Compound	Symmetry	Functional	Remark	Energy of formation [eV/atom]
monoclinic AlGa₆BP₄Sb₄	Cm, no. 8	SOGGA11	doubtful: it includes the strain energy of another functional's geometry	-0.09
monoclinic Ga₂InAg₈	Cm, no. 8	optB88-vdW	doubtful: it includes the strain energy of another functional's geometry	0.01
orthorhombic ZnAl₂Ir₆Nb₃Ca₃	F222, no. 22	r²SCAN+SOC	-	-0.63
orthorhombic Al₃GaInP₅	Imm2, no. 44	GGA-PBEsol	-	-0.46
rhombohedral Pt₂V₃Ti₃	R32, no. 155	rev-vdW-DF2	-	-0.57
triclinic Bi₄Sb₂Se₄S₂Te₃	P1̄, no. 2	PET-OMat-S+D3(BJ) (machine-learned potential)	-	-0.28
monoclinic VTi₂WC₄	C2/m, no. 12	HSE	doubtful: it includes the strain energy of another functional's geometry	-0.67
MoBr2Cl2	C2/m	rVV10	-	-0.98